DFT results

| Formula | Symmetry | Case | Method | Remark | Result |
|---|---|---|---|---|---|
| ScAlTeO6 | P-31c | Te on Al's site | hybrid DFT (HSE06) | - | (+1/+3) CTL above the VBM 2.68 eV; (+1/+3) CTL below the CBM 2.61 eV |
| HgCd$_{3}$Se$_{4}$ | Pmn2$_{1}$, orthorhombic | In at the Cd position (InCd), site 4b, x/a = 0.25, y/b = 0.67, z/c = 0.0 | hybrid DFT (HSE06) | - | (0/+1) CTL above the VBM 1.14 eV; (0/+1) CTL below the CBM 0.00 eV |
| anhydrite (CaSO4) | Cmcm | C on O's site, site 8f at 0 0.2 0.58 | hybrid DFT (HSE06) | - | (+1/+2) CTL above the VBM 1.72 eV; (+1/+2) CTL below the CBM 6.37 eV; (0/+1) CTL above the VBM 3.00 eV; (0/+1) CTL below the CBM 5.09 eV; (-1/0) CTL above the VBM 5.10 eV; (-1/0) CTL below the CBM 3.00 eV |
| Cu$_{2}$CdSiTeSe$_{3}$ | Cm, monoclinic | In at the Cd position (InCd) | r2SCAN with HSE06 band edges | - | (0/+1) CTL above the VBM 1.16 eV; (0/+1) CTL below the CBM 0.21 eV; (-1/0) CTL above the VBM 1.34 eV; (-1/0) CTL below the CBM 0.04 eV |
| double perovskite Sr$_{2}$ZnWO$_{6}$ | P2$_{1}$/c, monoclinic | Zn-on-Sr antisite defect (ZnSr) | hybrid DFT (HSE06) | The perfect crystal gains by a distortion that a defect or a carrier set off in another calculation, so it is probably unstable at 0 K, and these numbers are for the undistorted form | (0/+2) CTL above the VBM 0.68 eV; (0/+2) CTL below the CBM 3.90 eV |
| hexagonal antiperovskite Ba$_{3}$SbN | - | N-on-Sb antisite defect (NSb) | hybrid DFT (HSE06) | - | (-1/0) CTL above the VBM 1.24 eV; (-1/0) CTL below the CBM 0.20 eV |
| SrAgP | P6$_{3}$/mmc, hexagonal | C at the P position (CP) | hybrid DFT (HSE06) | - | (-1/0) CTL above the VBM 0.00 eV; (-1/0) CTL below the CBM 0.89 eV |
| Li3SmSb2 | P-3m1 | Mg on Li's site, site 2d at 1/3 2/3 0.15 | hybrid DFT (HSE06) | 4f levels left out | (0/+1) CTL above the VBM 0.07 eV; (0/+1) CTL below the CBM 0.00 eV |